Calculated properties

Compound & Case & Functional & Remark & Result \\
\hline
bare Mo(110) & reaction MoCp2H2 → C10H11Mo* + H* (by C-H scission; MoCp2H2 = bis(cyclopentadienyl)dihydridomolybdenum), 1.12 nm² cell & r2SCAN+rVV10 & not checked against measurements & ΔE$_{rxn}$ (separated reactants → adsorbed products) -3.77 eV \\
elementary step RuO(acac)* → RuO* + acac* over the Ru(10-11) slab & acac: acetylacetonate & optB88-vdW//rev-vdW-DF2 & this method puts whole depositions too far uphill & reaction energy with each species adsorbed separately -0.12 eV \\